Calculated properties

Q: What does DFT-PBEsol give for LuTaO4 (P-4m2) (remark: doubtful: it includes the strain energy of another functional's geometry)?
A: The formation energy from the elements is -3.2 eV/atom.

Q: What does MACE-MPA-0 (machine-learned potential) give for MgLaYO4 (I4mm)?
A: The formation energy from the elements is -3.3 eV/atom.